DFT results

VNb$_3$Ta$_2$N$_6$ (P3m1, no. 156), P3m1-ordered, unlike-pair fraction 0%; r2SCAN+rVV10 (remark: doubtful: it includes the strain energy of another functional's geometry); configurational energy relative to the ordered P3m1 structure containing 10% unlike pairs: 1.299 meV per atom